First-principles data

Crystal, Case, Method, Remark, Result
vitreous HfSiO4, "reaction Si-O + H2O → Si-OH + H-O of one molecule with one Si-O bond, at one 1.62 Å bond picked as typical, with the attacked Si bonded to 4 O, and the leaving O to 2 Si at an angle of 140° to the bond", r2SCAN+rVV10, "barely checked against measurements; a learned potential made the glass; other bonds change too; probably about 0.2 eV too low, to judge by coupled cluster on molecules; the search is unsure in glasses with a metal; the highest of 2 saddles; includes the molecule's move from another atom, where it may react more easily", activation barrier (from the molecule's lowest state beside the bond) 2.77 eV
MoO2Cl2(ads) on β-Mo2N(001) (Mo/N-term.), -, optB88-vdW//rev-vdW-DF2, the same calculation in rev-vdW-DF2 missed its lab check, "adsorption energy (negative if bound) -5.46 eV; formation energy (against Mo(s), HCl(g), H2O(g) and H2(g)) -6.30 eV"
amorphous In-Ga oxide (In:Ga = 1:5), "O atom (bonded to 3 Ga; 2.63 Å from the defect) at interstitial H (charge +1; as a hydroxyl; nearest metals Ga at 2.4 Å, Ga at 2.6 Å, In at 2.7 Å, Ga at 2.9 Å and Ga at 3.6 Å)", DFT-r2SCAN, "not checked against measurements; a learned potential made the glass; without the cell's charged background, about 0.2 eV higher per unit of positive charge; with the core hole its sign may differ", initial-state O 1s binding-energy shift (relative to its element's mean in the defect-free film) -0.08 eV; initial-state O 1s binding-energy shift (relative to the same atom without the defect) 0.11 eV
"Cl-substituted rutile TiO2(110) (initially bare, 1.7 O/nm² replaced, 2 Cl per O)", "reaction O(surface) + 2 HCl(g) → 2 Cl(surface) + H2O(g), 1.15 nm² cell", r2SCAN+rVV10, "not checked against measurements; a rebuilt layer, which a real surface needn't reach; sensitive to the slab's thickness", mean reaction energy (from zero up to this coverage) -1.27 eV; mean reaction energy (from 0.9 per nm² up to this coverage) -1.20 eV